According to AK13, AgCuMgSnTe₄ (space group #82) (-1% uniaxial strain parallel to [001]) has a calculated E_gap of 0.65 eV. At the hybrid DFT (HSE06) level, the Au-Ag-Zn compound Au₂AgZn (space group #123) shows a density of electronic states g(E) within roughly 0.4 eV on either side of the Fermi level of 0.227 states/eV per atom. At the hybrid DFT (HSE06) level, the Lu-Pd-Ag compound Lu₂PdAg (space group #123) (remark: doubtful) shows a mean magnitude of the group velocity on the Fermi surface of 8.065 10⁵ m/s. According to DFT (LDA), the Ba-Ni-Cd compound Ba₂NiCd (space group #160) has a cell volume per atom of 34.9 Å³ per atom.